LDA gives the (1 1 1) surface plane of purple plague (Al2Au) [Fm-3m, no. 225] (6.9-Å-thick slab) a density of states N(E) averaged over approximately EF ± 0.2 eV of 0.610 states/eV per atom.